Computed values

amorphous multicomponent oxide with In, Ga and Zn cations in a mole ratio of 4:2:3, Ga atom (neighbours O at 1.89, 1.91, 1.93, 1.98 and 2.08 Å; nearest metal Zn at 2.85 Å; 3.33 Å from the defect) at interstitial H (charge +1; as a hydroxyl; nearest metals Ga at 2.4 Å, Zn at 2.5 Å, In at 2.5 Å, Zn at 2.7 Å and In at 2.7 Å)
functional: DFT-r2SCAN
remark: not checked against measurements; a learned potential made the glass; without the cell's charged background, about 0.2 eV higher per unit of positive charge; with the core hole its sign may differ
ΔEB(Ga 1s, initial state) with respect to the pristine-film Ga average: 0.49 eV
change in the atom's initial-state Ga 1s binding energy on introducing the defect: 0.40 eV

a-InGaZnO₄ (cooling rate 3 K/ps), Ga atom (neighbours O at 1.81, 1.83 and 1.89 Å; H at 1.65 Å; nearest metal Zn at 3.04 Å; 1.65 Å from the defect) at an O vacancy holding one H (charge +1; as H on metal; the missing O was bonded to 2 In and 1 Ga; nearest metals Ga at 1.9 Å, In at 2.0 Å, In at 2.4 Å, Ga at 3.3 Å and Zn at 3.4 Å)
functional: DFT-r2SCAN
remark: not checked against measurements; a learned potential made the glass; without the cell's charged background, about 0.2 eV higher per unit of positive charge; with the core hole its sign may differ
ΔEB(Ga 1s, initial state) with respect to the pristine-film Ga average: 0.45 eV
change in the atom's initial-state Ga 1s binding energy on introducing the defect: 0.50 eV